DFT results

compound; space group; case; theory; result; experiment
brownmillerite In2Sr2O5; -; -; r2SCAN; "mass density 5.73 g/cm3; energy of cohesion 4.87 eV/atom"; -
TlCo2As2; I4/mmm; -; r2SCAN; "mass density 8.19 g/cm3; signed distance to the hull of all other phases (positive above) 79 meV/atom; energy of cohesion 3.54 eV/atom; electronic density of states at the Fermi level N(EF) 0.56 per eV per atom"; -
Th2Ge2As; I4/mmm; -; r2SCAN+rVV10; "mass density 9.20 g/cm3; energy of cohesion 5.82 eV/atom; electronic density of states at the Fermi level N(EF) 0.392 per eV per atom"; -
GaInS3; Cc; -; r2SCAN; "mass density 3.93 g/cm3; signed distance to the hull of all other phases (positive above) 5 meV/atom; energy of cohesion 3.61 eV/atom"; -
PbCdI4; C2/m; -; r2SCAN+rVV10; "mass density 5.82 g/cm3; signed distance to the hull of all other phases (positive above) 15 meV/atom; energy of cohesion 2.41 eV/atom"; -
GaMgLa; P-62m; -; r2SCAN+rVV10; "mass density 5.09 g/cm3; signed distance to the hull of all other phases (positive above) -45 meV/atom; energy of cohesion 3.57 eV/atom; electronic density of states at the Fermi level N(EF) 0.16 per eV per atom"; -
Al4UTh2; Immm; -; r2SCAN; "mass density 7.61 g/cm3; signed distance to the hull of all other phases (positive above) 185 meV/atom; energy of cohesion 4.77 eV/atom; electronic density of states at the Fermi level N(EF) 0.62 per eV per atom"; -
Ru4SiP; P21/m; -; r2SCAN; "mass density 9.69 g/cm3; signed distance to the hull of all other phases (positive above) 25 meV/atom; energy of cohesion 5.97 eV/atom; electronic density of states at the Fermi level N(EF) 0.74 per eV per atom"; -
AlPd2Ba2; Fdd2; -; r2SCAN; "mass density 6.25 g/cm3; signed distance to the hull of all other phases (positive above) 33 meV/atom; energy of cohesion 3.78 eV/atom; electronic density of states at the Fermi level N(EF) 0.64 per eV per atom"; -
MnMg2LiH6; Fm-3m; -; r2SCAN; "mass density 2.65 g/cm3; signed distance to the hull of all other phases (positive above) 44 meV/atom; energy of cohesion 2.48 eV/atom"; -
matlockite-type BaClF; P4/nmm; -; r2SCAN; "mass density 4.53 g/cm3; signed distance to the hull of all other phases (positive above) -54 meV/atom; energy of cohesion 5.02 eV/atom"; density = 4.51 g/cm³ (tetragonal, 291 K)
LiTiO(PO4); Pnnm; -; r2SCAN; "mass density 2.94 g/cm3; energy of cohesion 5.71 eV/atom"; -
UTiO5; Pbcm; -; r2SCAN+rVV10; "mass density 6.57 g/cm3; signed distance to the hull of all other phases (positive above) 121 meV/atom; energy of cohesion 6.79 eV/atom"; -
ZrIr; Pm-3m; -; r2SCAN; "mass density 13.18 g/cm3; signed distance to the hull of all other phases (positive above) 129 meV/atom; energy of cohesion 7.25 eV/atom; electronic density of states at the Fermi level N(EF) 0.86 per eV per atom"; -
InIrLa; P-62m; -; r2SCAN; "mass density 10.61 g/cm3; signed distance to the hull of all other phases (positive above) -17 meV/atom; energy of cohesion 5.25 eV/atom; electronic density of states at the Fermi level N(EF) 0.83 per eV per atom"; -
LaGeI; R-3m; -; vdW-DF-cx; "mass density 5.88 g/cm3; signed distance to the hull of all other phases (positive above) 13 meV/atom; electronic density of states at the Fermi level N(EF) 0.41 per eV per atom"; -
Cu4VSb; P4/mmm; -; r2SCAN; "mass density 8.76 g/cm3; energy of cohesion 3.77 eV/atom; electronic density of states at the Fermi level N(EF) 0.322 per eV per atom"; -
Pb(IO3)2; P-3; -; r2SCAN+rVV10; "mass density 6.55 g/cm3; signed distance to the hull of all other phases (positive above) 46 meV/atom; energy of cohesion 3.19 eV/atom"; Pb(IO3)2 (phase not stated): density = 6.5 g/cm³
Au2InGa2Sn; Fmm2; -; r2SCAN+rVV10; "mass density 10.58 g/cm3; signed distance to the hull of all other phases (positive above) 164 meV/atom; energy of cohesion 3.35 eV/atom; electronic density of states at the Fermi level N(EF) 0.30 per eV per atom"; -
BiPO4; I41/a; -; r2SCAN; "mass density 7.16 g/cm3; signed distance to the hull of all other phases (positive above) 47 meV/atom; energy of cohesion 4.88 eV/atom"; BiPO4 (P21/m): density = 6.323 g/cm³
Ga2Ni3Ba5O14; P-3m1; -; r2SCAN+U; "mass density 6.18 g/cm3; signed distance to the hull of all other phases (positive above) 66 meV/atom"; -
wurtzite Ge0.5Si0.5; P63mc; -; r2SCAN; "mass density 3.93 g/cm3; signed distance to the hull of all other phases (positive above) 28 meV/atom; energy of cohesion 4.25 eV/atom"; -
Pd2RhHf; P4/mmm; -; r2SCAN; "mass density 13.24 g/cm3; signed distance to the hull of all other phases (positive above) 29 meV/atom; energy of cohesion 5.82 eV/atom; electronic density of states at the Fermi level N(EF) 0.73 per eV per atom"; -
Ni2CoTa; Ama2; -; r2SCAN; "mass density 12.44 g/cm3; energy of cohesion 5.76 eV/atom; electronic density of states at the Fermi level N(EF) 0.432 per eV per atom"; -
ZrAsTe; Immm; -; r2SCAN+rVV10; "mass density 7.15 g/cm3; signed distance to the hull of all other phases (positive above) -11 meV/atom; energy of cohesion 4.88 eV/atom; electronic density of states at the Fermi level N(EF) 0.09 per eV per atom"; -
Pb5Sn4Te10; C2/m; -; r2SCAN; "mass density 7.11 g/cm3; signed distance to the hull of all other phases (positive above) 26 meV/atom; energy of cohesion 2.98 eV/atom; electronic density of states at the Fermi level N(EF) 0.04 per eV per atom"; -
LiB2PS2; I-4m2; -; r2SCAN+rVV10; "mass density 2.50 g/cm3; signed distance to the hull of all other phases (positive above) 108 meV/atom; energy of cohesion 4.66 eV/atom"; -
InCu2YP2; P-3m1; -; r2SCAN; "mass density 5.81 g/cm3; energy of cohesion 4.14 eV/atom; electronic density of states at the Fermi level N(EF) 0.208 per eV per atom"; -
NiLa2Sb; Pnma; -; r2SCAN+rVV10; "mass density 6.90 g/cm3; signed distance to the hull of all other phases (positive above) -19 meV/atom; energy of cohesion 4.95 eV/atom; electronic density of states at the Fermi level N(EF) 0.29 per eV per atom"; -
AgK2SbCl6; P21/c; -; r2SCAN+rVV10; "mass density 3.19 g/cm3; signed distance to the hull of all other phases (positive above) 11 meV/atom; energy of cohesion 3.08 eV/atom"; -
Al4TlAs3S2; P-4m2; -; r2SCAN+rVV10; "mass density 4.35 g/cm3; energy of cohesion 3.99 eV/atom"; -
Be4Fe8Si4H; Pm; spin-paired calculation; r2SCAN; "mass density 6.41 g/cm3; energy of cohesion 4.40 eV/atom; electronic density of states at the Fermi level N(EF) 0.935 per eV per atom"; -